compound	system	theory	remark	ionization potential (IP) [eV]
BiSbIBr5	sheet, +1.5% in-plane biaxial strain	HSE06@PBE	doubtful	7.33
ordered Hf0.5Ti0.5S2	sheet, at the lattice parameters of HfTiSe4	PBEsol	-	6.23